Computed values

crystal	theory	remark	result
amorphous Hf<sub>0.46</sub>Ta<sub>0.38</sub>Si<sub>0.16</sub>O<sub>2.19</sub>	r²SCAN with HSE06's shift	a learned potential made the glass	calculated E<sub>Tauc</sub> 4.89 eV; n (λ = 633 nm) 2.000
amorphous Si52B28K20 oxide	r²SCAN with HSE06's shift	a learned potential made the glass	calculated E<sub>Tauc</sub> 6.72 eV; n (λ = 633 nm) 1.469
amorphous B/Y-doped SiO2 (15 cation % B and 8 cation % Y)	r²SCAN with HSE06's shift	a learned potential made the glass	calculated E<sub>Tauc</sub> 6.88 eV; n (λ = 633 nm) 1.508
amorphous silicon calcium barium oxynitride (Ca/(Si+Ca+Ba) = 0.19, Ba/(Si+Ca+Ba) = 0.14, N/(N+O) = 0.58)	r²SCAN	a learned potential made the glass	ε<sub>s</sub> 9.72
amorphous Si<sub>0.7</sub>Al<sub>0.15</sub>B<sub>0.15</sub>O<sub>1.85</sub>	r²SCAN with HSE06's shift	a learned potential made the glass	calculated E<sub>Tauc</sub> 7.28 eV; n (λ = 633 nm) 1.476
Ca<sub>0.7</sub>Zr<sub>0.22</sub>Co<sub>0.08</sub> glass	r²SCAN	a learned potential made the glass	mass per unit volume 2.443 g/cc; mean coordination number 12.1; average bond length d<sub>avg</sub> 3.650 Å; formation energy relative to the pure elements 0.131 eV atom⁻¹
Fe<sub>0.76</sub>Co<sub>0.14</sub>B<sub>0.1</sub> glass	r²SCAN	a learned potential made the glass	mass per unit volume 7.664 g/cc; mean coordination number 12.5; average bond length d<sub>avg</sub> 2.522 Å; formation energy relative to the pure elements 0.0593 eV atom⁻¹
amorphous As<sub>0.1</sub>Sb<sub>0.6</sub>Te<sub>0.09</sub>S<sub>0.21</sub>	r²SCAN with HSE06's shift	a learned potential made the glass; this method failed a lab check: Tauc gap, between like materials	calculated E<sub>Tauc</sub> 0.319 eV
amorphous Sb20Ge14Se50Te16	r²SCAN with HSE06's shift	a learned potential made the glass	n (λ = 1550 nm) 3.079
amorphous Ge<sub>0.21</sub>Te<sub>0.5</sub>Se<sub>0.29</sub>	r²SCAN+rVV10	a learned potential made the glass	mass per unit volume 4.989 g/cc; E 16.7 GPa; mean coordination number 2.48; average bond length d<sub>avg</sub> 2.571 Å; formation energy relative to the pure elements -0.0280 eV atom⁻¹
amorphous Ag<sub>0.1</sub>As<sub>0.17</sub>S<sub>0.73</sub>	r²SCAN+rVV10	a learned potential made the glass	mass per unit volume 3.186 g/cc; E 18.2 GPa; mean coordination number 2.59; average bond length d<sub>avg</sub> 2.301 Å; formation energy relative to the pure elements 0.0286 eV atom⁻¹
amorphous Si48Al32B20 oxide	r²SCAN with HSE06's shift	a learned potential made the glass	calculated E<sub>Tauc</sub> 6.97 eV; n (λ = 633 nm) 1.496
Co<sub>0.83</sub>P<sub>0.17</sub> glass	r²SCAN	a learned potential made the glass	mass per unit volume 8.268 g/cc; mean coordination number 12.2; average bond length d<sub>avg</sub> 2.478 Å; formation energy relative to the pure elements -0.0670 eV atom⁻¹
amorphous Ta<sub>0.5</sub>Bi<sub>0.3</sub>Nb<sub>0.2</sub>O<sub>2.2</sub>	r²SCAN with HSE06's shift	a learned potential made the glass	calculated E<sub>Tauc</sub> 3.99 eV; n (λ = 633 nm) 2.237
amorphous Zn64Si30In6 oxide	r²SCAN with HSE06's shift	a learned potential made the glass	n (λ = 633 nm) 1.799
amorphous Ga<sub>0.09</sub>Se<sub>0.91</sub>	r²SCAN+rVV10	a learned potential made the glass	mass per unit volume 4.295 g/cc; E 13.5 GPa; average bond length d<sub>avg</sub> 2.375 Å; formation energy relative to the pure elements -0.0544 eV atom⁻¹